Crystal, Space group, System, experimental value, Method, Remark, net spin moment [Bohr magnetons per atom]
EuAg2Zn2, "I4/mmm, no. 139", -, -, PBEsol+U, -, 1.45
CuMn2InTe4, "I-42m, no. 121", -, -, HSE06, -, 0.00
θ-MnN, I4/mmm, -3% uniaxial strain along [110], -, PBEsol, -, 0.00
CaFeRuGe2, "I-4m2, no. 119", -, -, HISS, -, 0.57
hexagonal MnCoGe, "P6_3/mmc, no. 194", +1.6% biaxial strain parallel to (10-10), "unstrained MnCoGe (Ni2In type, P63/mmc): saturation moment per atom 0.92 μB (approximate)", AM05, -, 1.11
Cd3MnSe4, "R3m, no. 160", -, -, HSE12s, not the ground state, 0.62
VZnBr4, "C2/m, no. 12", -, -, r2SCAN0, not the ground state, 0.50
Ag2CrInO4, "C2/m, no. 12", -, -, HISS, not the ground state, 0.00
MgVI4, "R-3m, no. 166", -, -, PBEsol, -, 0.50
corundum-type V2O3, -, "ε_[0001] = +0.8%, uniaxial", -, r²SCAN, -, 0.80
Mn3Al, "Fm-3m, no. 225", -, -, PBEsol, not the ground state, 0.47
epsilon-Fe3N, -, -, saturation moment per atom 1.5 μB (ε), PBEsol, -, 1.43
VCo3Al2, P4/mmm, -1.2% uniaxial strain along [001], -, LDA, -, 0.23
CoNi3S4, "P-43m, no. 215", -, -, optB88-vdW, -, 0.18
TiNiCo5, "P4/mmm, no. 123", in the TiNiPt5 lattice, -, r²SCAN, doubtful, 1.27
VSn2S5Se, "P3m1, no. 156", in the ZrSn2S5Se lattice, -, LDA, -, 0.11